Computed values

Calculations on tetragonal Ru-Co-Ga compound RuCo2Ga4 (I4/mmm, No. 139) with PBEsol yield a near-E_F spin polarization of 3.71 %.

With HSE06, we obtain for Ge(Al) (site 1 of 3) in monoclinic indium gallium aluminum arsenide In3Ga2Al3As8 (Cm, No. 8) (1 out of 9) (remark: doubtful: it includes the strain energy of another functional's geometry) a ΔE_sub of 2.13 eV.